First-principles data

Compound	Space group	System	Method	Quadrupole splitting (Au) [mm/s]	Field gradient Vzz (Au) [×10²¹ V/m²]	Field gradient's asymmetry (Au)
Mg4PdPt2Au	R-3m	197Au Mössbauer spectrum	DFT-r2SCAN	0.11	1.03	0.00